Calculated properties

Nb2Co2SiGe (P-4m2)
functional: HSE
bulk modulus: 212 GPa

Sc2GeO5 (#141)
functional: MACE-MPA-0 (machine-learned potential)
bulk modulus: 147 GPa

Zr5TiTa2N2 (#139)
functional: GGA-PBEsol
bulk modulus: 170 GPa

Ca4Sn2S3O5 (Pm)
functional: MACE-MPA-0 (machine-learned potential)
bulk modulus: 75 GPa